Simulation summary

Sc10In3Sb3 (P-62m), neutral Sb vacancy, 32-atom cell, from the pure elements / AM05 (remark: doubtful: it includes the strain energy of another functional's geometry) / formation energy: 4.19 eV
ZrPdIn₅ (P4/mmm), neutral native indium interstitial, 28-atom supercell, elemental reference states / AM05 (remark: doubtful: it includes the strain energy of another functional's geometry) / formation energy: 1.61 eV
LaYSbO₂ (I4mm), neutral vacancy on the antimony sublattice, 25-atom supercell, elemental reference states / SevenNet-l3i5 (machine-learned potential) (remark: doubtful: the cell's symmetry or starting geometry may have kept it from a lower structure) / formation energy: 0.53 eV
ordered Ta₀.₅Nb₀.₅Mo₃ (P4/mmm), neutral tantalum-on-niobium antisite defect, 32-atom supercell, elemental reference states / rev-vdW-DF2 (remark: doubtful: it includes the strain energy of another functional's geometry) / formation energy: -0.14 eV
RuRh₅Pd₂ (I4/mmm), neutral vacancy on the ruthenium sublattice, 32-atom supercell, elemental reference states / LDA (remark: doubtful: it includes the strain energy of another functional's geometry) / formation energy: 2.45 eV
CuZnF₅ (C2/c), neutral vacancy on the fluorine sublattice (site 3 of 3), 28-atom supercell, elemental reference states / WC (remark: not the ground state; doubtful: it includes the strain energy of another functional's geometry) / formation energy: 1.22 eV
ordered Ga₀.₇Al₀.₃ (P1̄), neutral vacancy on the gallium sublattice (site 2 of 4), Ga-rich limit, 30-atom supercell / HSE06 (remark: doubtful: it includes the strain energy of another functional's geometry) / formation energy: 0.03 eV
Ca6Ag16N (Im-3m), neutral Ag interstitial, 46-atom cell, from the pure elements / vdW-DF-cx (remark: doubtful: it includes the strain energy of another functional's geometry) / formation energy: 1.70 eV